Simulation summary

Formula & Symmetry & Theory & Result \\
\hline
Ta₂VO₆ & P4₂/mnm & r2SCAN+U and HSE06 & highest longitudinal-optic (LO) polar mode frequency 829 cm^-1 \\
SnGe2Si & I-42d & HSE06+SOC & σ/τ (undoped, 600 K) 0.0011 ×10¹⁸ per Ω m s; σ/τ (undoped, 900 K) 0.044 ×10¹⁸ per Ω m s \\